{"compound": "MoGaO4", "space_group": "I4_1md", "method": "r²SCANh", "calculated band gap [eV]": 2.03}
{"compound": "TiSc4N5", "space_group": "C2/m", "system": "spin-orbit: if heavy", "method": "anisotropic Eliashberg theory in r²SCAN", "superconducting temperature by anisotropic Eliashberg theory in r2SCAN, with any correction for spin-orbit coupling [K]": 0.6}
{"compound": "GaTi4N2", "space_group": "Cmcm", "method": "r2SCAN meta-GGA", "density [g/cm³]": 5.56, "energy above competing phases [meV/atom]": 31, "cohesive energy [eV/atom]": 5.83, "states at Fermi level [per eV per atom]": 0.43}
{"compound": "CuTi3O", "space_group": "Cmcm", "method": "r2SCAN meta-GGA", "resistivity at 300 K of a square wire 8 nm wide in r2SCAN, with any correction for spin-orbit coupling [μΩ cm]": 53.2, "Drude lifetime of the electrons at 300 K in r2SCAN, with any correction for spin-orbit coupling [fs]": 6.7, "phonon-limited resistivity at 77 K by Ziman's formula in r2SCAN, with any correction for spin-orbit coupling [μΩ cm]": 13.38, "plasma energy in r2SCAN, with any correction for spin-orbit coupling [eV]": 2.86, "rise of the phonon-limited resistivity with temperature at 300 K in r2SCAN, with any correction for spin-orbit coupling [% per K]": 0.373, "ratio of the highest to the lowest resistivity by direction in r2SCAN, with any correction for spin-orbit coupling": 4.68}
{"compound": "monoclinic Cu2SiS3", "method": "strained cells' levels (r²SCAN, without spin-orbit coupling)", "electrons' deformation potential [eV]": 7.2}
{"compound": "ordered In0.25Ga0.75N", "space_group": "Cm", "method": "an independent-particle absorption spectrum (r²SCAN, shifted to G0W0's gap)", "photon energy at which absorption reaches 1 per μm [eV]": 2.42, "calculated height of the onset of absorption above the band gap [eV]": 0.08, "birefringence at 589 nm": 0.035, "refractive index at 589 nm": 2.44}
{"compound": "In6Se7", "space_group": "P21/m", "method": "HSE06 hybrid DFT", "calculated band gap [eV]": 0.31, "experiment": "band gap = 0.34 eV (monoclinic, In6Te7 type, indirect)"}
{"compound": "MgFeGeO4", "space_group": "Pnma", "method": "r²SCAN+U", "shear modulus [GPa]": 43, "Young's modulus [GPa]": 116}
{"compound": "Zr2Se3S3", "space_group": "Pm", "system": "gap: own, wavelength: 589, thickness: 500", "method": "r²SCAN+rVV10", "calculated height of the onset of absorption above the band gap [eV]": 0.51, "calculated Kane energy of the transition across the least direct gap [eV]": 0.00, "refractive index at 589 nm": 3.14, "birefringence at 589 nm": 0.846}
{"compound": "cubic double perovskite WZnBa2O6 (110) surface", "method": "r2SCAN meta-GGA", "ionization potential [eV]": 5.79}
{"compound": "InSiTe3", "space_group": "P-31m", "method": "r2SCAN meta-GGA", "calculated Kane energy of the transition across the least direct gap [eV]": 0.14}
{"compound": "Zn2GeS4", "space_group": "I-42m", "method": "HSE06 hybrid DFT", "volume [Å³/atom]": 21.7}
{"compound": "BiHgLi2 (112) surface", "space_group": "I4/mmm", "method": "r²SCAN+rVV10", "work function [eV]": 4.02}
{"compound": "NaCl-type CdS", "system": "temperature: 600, bands: hse06, carriers: holes, doping: 21", "method": "perturbation theory (r²SCAN)", "electronic permittivity, as AMSET was given it": 7.8}
{"compound": "NdAl3(BO3)4", "space_group": "R32", "method": "HSE06 hybrid DFT", "remark": "4f levels left out", "calculated least direct gap [eV]": 7.23}
{"compound": "SnBaI4 (11-1) surface", "space_group": "P2/c", "method": "r2SCAN meta-GGA", "surface energy [J/m2]": 0.10}
{"compound": "Pd2BiTe3", "space_group": "P3m1", "method": "r²SCAN+rVV10", "bulk modulus [GPa]": 63}
{"compound": "ordered Mg0.75Zn0.25S", "space_group": "Pmn2_1", "system": "temperature: 300", "method": "HSE06 hybrid DFT", "lattice thermal conductivity in its best direction at 300 K by the Boltzmann equation in HSE06 [W/(m K)]": 14.43, "mean lattice thermal conductivity with one isotope of each element at 300 K by the Boltzmann equation in HSE06 [W/(m K)]": 14.47, "share of the heat-carrying phonons' scattering that is by four-phonon collisions at 300 K by the Boltzmann equation in HSE06 [%]": 9.1, "free path beyond which half of the heat is carried at 300 K by the Boltzmann equation in HSE06 [nm]": 96.8, "lattice thermal conductivity along a at 300 K by the Boltzmann equation in HSE06 [W/(m K)]": 14.16, "lattice thermal conductivity along b at 300 K by the Boltzmann equation in HSE06 [W/(m K)]": 12.83}
{"compound": "V2MnBaO8", "space_group": "C2/m", "method": "r²SCAN+U", "volume [Å³/atom]": 14.6}
{"compound": "ordered Sb2Se0.75S2.25", "space_group": "P-1", "method": "r²SCAN+rVV10", "shear modulus [GPa]": 16, "Young's modulus [GPa]": 41}
{"compound": "AlRb2H2F3", "space_group": "Cmmm", "system": "gap: G0W0", "method": "the Bethe-Salpeter equation (on r²SCAN's bands)", "binding energy of the lowest singlet exciton by the Bethe-Salpeter equation [eV]": 1.521, "height of the first bright exciton above the lowest singlet [meV]": 0.000, "separation of the lowest singlet from the first that isn't dark [meV]": 0.000, "total oscillator strength of the first bright exciton [per nm³]": 1.49, "best-polarised oscillator strength of the first bright exciton [per nm³]": 4.5, "height of the lowest singlet exciton above the lowest triplet [meV]": 618.5}
{"compound": "Ru3Re (10-10) surface", "space_group": "P6_3/mmc", "method": "r2SCAN meta-GGA", "surface energy [J/m2]": 3.03}
{"compound": "pyrochlore Sn2Bi2O7", "method": "HSE06 hybrid DFT", "electronic permittivity": 5.09, "lowest optical vibration at Γ [cm⁻¹]": -84, "highest vibration at Γ, with the longitudinal shift [cm⁻¹]": 726}
{"compound": "FeLuC2", "space_group": "Amm2", "method": "r2SCAN meta-GGA", "formation energy [eV/atom]": -0.26}
{"compound": "Pd6Sr2As5", "space_group": "I4/mmm", "method": "r2SCAN meta-GGA", "formation energy [eV/atom]": -0.72}
{"compound": "ScHo3O6", "space_group": "R-3", "system": "temperature: 300, mass of: Sc, mass: 164.9", "method": "Boltzmann equation in r²SCAN, with Sc's mass set to 164.9", "mean lattice thermal conductivity at 300 K by the Boltzmann equation in r2SCAN, with one element's mass changed [W/(m K)]": 12.27, "lattice thermal conductivity in its best direction at 300 K by the Boltzmann equation in r2SCAN, with one element's mass changed [W/(m K)]": 12.62, "lattice thermal conductivity in its worst direction at 300 K by the Boltzmann equation in r2SCAN, with one element's mass changed [W/(m K)]": 11.57, "ratio of the best direction's lattice thermal conductivity to the worst's at 300 K by the Boltzmann equation in r2SCAN, with one element's mass changed": 1.09, "mean lattice thermal conductivity with one isotope of each element at 300 K by the Boltzmann equation in r2SCAN, with one element's mass changed [W/(m K)]": 12.27, "mean width of the phonons, as a share of their frequency, at 300 K by the Boltzmann equation in r2SCAN, with one element's mass changed [%]": 1.50}
{"compound": "In3CuSb2Te2", "space_group": "P-4m2", "method": "r2SCAN meta-GGA", "calculated Kane energy of the transition across the least direct gap [eV]": 8.76}
{"compound": "HfAg2Te3", "space_group": "C2/m", "method": "r²SCAN+rVV10", "density [g/cm³]": 7.82, "energy above competing phases [meV/atom]": 23, "cohesive energy [eV/atom]": 3.93}
{"compound": "CaLiP (001) surface", "space_group": "Pnma", "method": "r2SCAN meta-GGA", "surface energy [J/m2]": 0.93}
{"compound": "Au2S", "space_group": "Pn-3m", "method": "TASK", "calculated excess of the least direct gap over the band gap in TASK [eV]": 0.00}
{"compound": "SnRhCuS4", "space_group": "Imma", "method": "HSE06 hybrid DFT", "lattice thermal conductivity in its best direction at 300 K by the Boltzmann equation in HSE06 [W/(m K)]": 6.92}
{"compound": "CdCu2GeTeS3", "space_group": "Cm", "method": "r²SCAN+rVV10", "formation energy [eV/atom]": -0.41}